CoCr3Cl12 (C2/m, No. 12)
functional: r2SCAN+U+rVV10
enthalpy of formation: -1.25 eV/atom

La4N2F (R-3m, No. 166)
functional: GGA-PBEsol
enthalpy of formation: -1.62 eV/atom